Computed values

crystal  symmetry  case  functional  remark  surface energy [J/m²]
iridium germanide (IrGe2)  Fm-3m  (1 1 0) slab, d_slab = 16.7 Å  DFT (r2SCAN)  -  1.12
Au2AgIn  I-4m2  (100) surface, 8.2 Å film  HSEsol+SOC  doubtful: it includes the strain energy of another functional's geometry  1.15
Cs3ClBr2(10-10) surface  P-3m1  d_slab = 8.7 Å  PBEsol+D3(BJ)  doubtful: it includes the strain energy of another functional's geometry  0.37
CuGePSe(11-20) surface  R3m  d_slab = 13.4 Å  r2SCAN+SOC  doubtful: it includes the strain energy of another functional's geometry  0.56
Hf-Mo-Pd compound Hf2MoPd  P4/mmm  (1 1 0) slab, d_slab = 7.0 Å  hybrid DFT (HSE06)  doubtful: it includes the strain energy of another functional's geometry  2.21
titanium niobium nitride (Ti2Nb3N5)  C2/m  (0 1 0) slab, d_slab = 4.3 Å  HSEsol  doubtful: it includes the strain energy of another functional's geometry  1.54
tantalum vanadium silicide (TaV2Si6)  C222  (0 0 1) slab, d_slab = 12.8 Å  DFT (PBEsol)  -  2.43
Mg2Y2Cu  Ibam  (100) surface, 12.7 Å film  DFT (PBEsol)  -  1.21
Sr2NF (strontium nitride fluoride)  Fd-3m  (0 0 1) slab, d_slab = 10.6 Å  r2SCAN+D4  -  0.60
Ti3CoZn2  P4/mmm  (110) surface, 8.5 Å film  MACE-MPA-0 (machine-learned potential)  -  1.66
Ni-Au-In compound Ni2AuIn  I-4m2  (1 0 0) slab, d_slab = 7.6 Å  DFT (LDA)  doubtful: it includes the strain energy of another functional's geometry  2.04
NaRuPb2O6  P21/c  (001) surface, 12.1 Å film  DFT (r2SCAN)  -  0.65
scandium aluminum oxide (Sc6Al2O)  Fm-3m  (1 1 1) slab, d_slab = 15.2 Å  hybrid DFT (HSE06)  doubtful: it includes the strain energy of another functional's geometry  1.33
francium platinum hydride (Fr2PtH2)  I4/mmm  (1 0 0) slab, d_slab = 6.6 Å  r2SCAN+SOC  doubtful: it includes the strain energy of another functional's geometry  0.55
Ba2PN3(0 0 1) surface  P-1  d_slab = 18.8 Å  DFT (PBEsol)  -  0.82
BaCaS2  P63/mmc  (11-20) surface, 8.3 Å film  DFT (r2SCAN)  -  0.71
δ-platinum dibismuthide(0 0 1) surface  -  d_slab = 10.4 Å  SevenNet-l3i5 (machine-learned potential)  -  0.66
Ba4As2O(1 0 0) surface  I4mm  d_slab = 10.1 Å  SCAN+rVV10  doubtful: it includes the strain energy of another functional's geometry  0.57
scandium nickel silicide (Sc2Ni6Si)  C2/m  (0 0 1) slab, d_slab = 10.7 Å  DFT (PBEsol)  -  1.86
NdSbTe(0 0 1) surface  P4/nmm  d_slab = 9.2 Å  r2SCAN+SOC  doubtful: it includes the strain energy of another functional's geometry  -0.01
Sr-Mg-Ag compound Sr4Mg3Ag  P4/mmm  (1 1 0) slab, d_slab = 11.4 Å  PET-OMAD-S (machine-learned potential)  -  0.40
magnesium cadmium telluride (MgCd5Te6)  Cm  (0 1 0) slab, d_slab = 13.7 Å  MACE-MPA-0 (machine-learned potential)  -  0.17
ordered Zr0.5Ti0.5N(0 0 1) surface  I41/amd  d_slab = 10.9 Å  PET-OMAD-S (machine-learned potential)  -  1.39
Nb-Cr compound Nb3Cr  Fm-3m  (1 1 0) slab, d_slab = 11.2 Å  DFT (PBEsol)  -  2.47